* vacancy-ordered double perovskite Rb$_2$SnBr$_6$ (Fm$\bar{3}$m): r²SCAN+rVV10 energy to give off solid Br 0.98 eV per atom, mass that the first step gives off as Br 20.8 %
* Mg2HfBr6 (P3m1): r²SCAN+rVV10 (remark: the crystal is unstable) energy to give off solid Br 1.40 eV per atom
* triclinic CsSnBr$_3$ (P$\bar{1}$): r²SCAN+rVV10 energy to give off solid Br 1.31 eV per atom, mass that the first step gives off as Br 24.4 %
* CuTe2Br (P21/c): r²SCAN+D4 energy to give off solid Br 0.83 eV per atom, mass that the first step gives off as Br 20.0 %
* trigonal BiTeBr (P3m1): r²SCAN+D4 energy to give off solid Br 1.20 eV per atom, mass that the first step gives off as Br 19.2 %
* tetragonal AcTeBr (P4/nmm): r²SCAN+D4 energy to give off solid Br 2.89 eV per atom, mass that the first step gives off as Br 18.4 %